DFT results

| Formula | Space group | System | Functional | E_vac − EF [eV] |
|---|---|---|---|---|
| Ga₂InNi₂ | - | (101̄0)-oriented film, around 11 Å in thickness, indices relative to the ordered structure's axes | DFT (PBEsol) | 4.76 |
| PdV2Te6 | - | Ir substituting for V in a sheet, 1 in 6 | DFT (PBEsol) | 4.79 |
| Au₂Sc₂Zn₃ | - | (100)-oriented film, around 9 Å in thickness, indices relative to the ordered structure's axes | r2SCAN meta-GGA | 3.75 |
| tetragonal Al₂Au₂Y(100) surface | I4/mmm | 6.1 Å thick film | TM | 4.04 |
| monoclinic NbTe₄Zr | C2/m | atomically thin sheet, 2 layers thick | HSE06+D3(BJ) | 4.75 |
| Pt2Ag3 | I4/mmm | (101) surface, 11.0 Å film | HSE06 hybrid DFT | 4.71 |
| tetragonal Au₂BaGaGe(100) surface | P4/nmm | 9.2 Å thick film | r2SCAN+SOC | 3.65 |
| trigonal Al₃Zn₂(112̄0) surface | P3̄m1 | 9.8 Å thick film | rMS-RPBEl | 4.11 |
| rhombohedral PSr₂(112̄0) surface | R3̄m | 11.1 Å thick film | DFT (PBEsol) | 2.61 |
| tetragonal CrV₄W₃(110) surface | P4/mmm | 6.4 Å thick film | r2SCAN meta-GGA | 4.89 |
| monoclinic AuPd₂Pt(112̄0) surface | C2/m | 5.6 Å thick film | r2SCAN meta-GGA | 5.20 |
| CaIr2B2 | Fddd | (010) surface, 6.9 Å film | DFT (PBEsol) | 4.46 |